DFT (PBEsol) run on Li2ZnSi3(11-20) in No. 156, 8.1 Å thick (remark: doubtful: it includes the strain energy of another functional's geometry) finished: surface energy σ = 0.90 J m-2
r2SCAN meta-GGA run on WMo2Si6 in No. 21, neutral molybdenum-site vacancy, 36 atoms/cell finished: calculated occupied-unoccupied gap = 0.000 eV
DFT (PBEsol) run on Ti5NbN6 in No. 12, neutral niobium-on-titanium antisite defect (site 1 of 3), 36-atom supercell, referenced to the pure elements finished: E_form = 1.48 eV
PBE+D3(BJ) run on SnSSe in No. 8, two-dimensional crystal, 1 monolayer finished: calculated Eg (direct) = 0.956 eV
PET-OMat-S (machine-learned potential) run on In3Sb2P in No. 119 finished: formation energy per atom = -0.12 eV per atom
SevenNet-0 (machine-learned potential) run on Sn4S7Te in No. 160, neutral sulfur-on-tin antisite defect (next to 5 S and 1 Te), 24-atom supercell, referenced to the pure elements finished: E_form = 2.13 eV
r2SCAN meta-GGA run on PdPb2(101) in No. 140, 4.5 Å thick (remark: doubtful: it includes the strain energy of another functional's geometry) finished: surface energy σ = 0.54 J m-2
DFT (PBE) run on CsRbSnCl6 in No. 216, neutral tin-site vacancy, 36-atom supercell, referenced to the pure elements (remark: doubtful: it includes the strain energy of another functional's geometry) finished: E_form = 7.72 eV
PBE+D3(BJ) run on Ga4Se3S in No. 156 finished: calculated largest Eg near the Fermi energy = 0.939 eV, calculated occupied-unoccupied gap = 0.939 eV
HSEsol run on Al3NPAs(11-20) in No. 156, 3.7 Å thick finished: calculated band gap = 2.42 eV
MS2 run on zinc-blende GaP in F-43m, (110) surface, 11.7 Å film (remark: doubtful: it includes the strain energy of another functional's geometry) finished: surface energy σ = 0.88 J m-2; vs experimental value: surface energy 1.9 J/m² (zinc-blende, (110) face)
DFT (PBE) run on In2GaAlSb4 in No. 156, neutral indium-site vacancy (site 2 of 2), 32 atoms/cell finished: mean density of states in a window of roughly ±0.4 eV centred on EF = 0.281 states/eV per atom